gaseous AsH(NEtMe)2, name: bis(ethylmethylamino)arsine
functional: G0W0@ωB97X-D3(BJ)//ωB97X-D3(BJ)
remark: not checked against measurements
IE of occupied level 15, numbered from the top with degenerate levels merged: 20.5 eV
IE of occupied level 16, numbered from the top with degenerate levels merged: 21.7 eV
IE of occupied level 17, numbered from the top with degenerate levels merged: 22.0 eV
IE of occupied level 18, numbered from the top with degenerate levels merged: 23.9 eV
IE of occupied level 19, numbered from the top with degenerate levels merged: 27.6 eV